Computed values

low-density amorphous InGaZnO4 (4.75 g/cm³), O atom (bonded to 1 In and 2 Ga; 3.26 Å from the defect) at an O vacancy (charge +2; the missing O was bonded to 1 In, 1 Ga and 1 Zn; nearest metals Zn at 2.0 Å, In at 2.3 Å, Ga at 2.9 Å, Zn at 3.2 Å and Ga at 3.3 Å) | HSE06 on r²SCAN geometries (remark: such values missed their lab check; a learned potential made the glass) | C_Q(¹⁷O) 5.88 MHz